Formula	Space group	System	Method	Remark	Result
RbCaBr3	Pnma	holes	r2SCAN with spin–orbit coupling	-	highest power factor over relaxation time (300 K) 6.5 ×10¹⁰ W/(m K² s); highest power factor over relaxation time (600 K) 9.6 ×10¹⁰ W/(m K² s); highest power factor over relaxation time (900 K) 11 ×10¹⁰ W/(m K² s)
half-Heusler TaPtGa	-	point defect Hᵢ	HSE	-	transition level above valence band (+1/-1) 1.13 eV; transition level below conduction band (+1/-1) 0.50 eV
orthorhombic CaZrO3	Pnma	-	r²SCAN	-	electron polaron mass 1.8 m_e
fergusonite YNbO₄	C2/c, #15	point defect F_O, Wyckoff position 8f (0.16, 0.29, 0.66)	r2SCAN with HSE06 band edges	further charges may be stable	classical barrier to nonradiative capture (hole capture at charge 0) 2.98 eV